Formula & Symmetry & System & Functional & Computed band-gap energy [eV] & experiment \\
\hline
rock-salt indium(III) nitride & - & - & RPBE & 0.00 & InN (P63mc): band gap = 0.7 eV (300 K, direct) \\
SnGeO$_{4}$ & Cmmm & - & HSE06@PBE & 2.76 & - \\
calcium chloride(111) surface & Fm$\bar{3}$m & slab thickness = 15.3 Å & SCAN & 5.56 & bulk CaCl2 (Pnnm): band gap = 10.5 eV (single crystal, XPS and quantum yield) \\
cubic aluminum arsenide(110) surface & - & slab thickness = 18.1 Å & DFT-PBEsol & 0.85 & bulk AlAs (F-43m): band gap = 2.17 eV (300 K) \\